Computed values

- AlB2-type YB₂ (P6/mmm): WC 589 nm reflectivity 30.57 %, index of refraction at 589 nm 2.434, extinction coefficient at 589 nm 1.493, index of refraction at 193 nm 2.402, extinction coefficient at 193 nm 1.716
- ZrSe (I41md): LDA 589 nm reflectivity 45.79 %, index of refraction at 589 nm 3.123, index of refraction at 193 nm 2.177, extinction coefficient at 193 nm 2.764